compound; case; functional; remark; E_A (Arrhenius) for volatile product desorption at 250 °C [eV]; log10 of the desorption rate constant of the gaseous product in s⁻¹ at 250 °C
a-SiO2 (4.1 OH/nm²); "reaction O-H* + Hf(NMe2)4 → O-Hf(NMe2)3* + HNMe2 (Hf(NMe2)4 = tetrakis(dimethylamido)hafnium) at a full inhibitor layer of dichlorodimethylsilane (bound by SiMe2Cl2 + H* → SiC2H6Cl* + HCl; 2.8 per nm²), less one molecule per cell,, 10 Pa gas pressure, 1.45 nm² cell"; transition-state theory on optB88-vdW//r²SCAN+rVV10; "not checked against measurements; one patch of a glass that a learned potential made; the slab has a lower form; with estimated vibrations"; 0.55; 11.5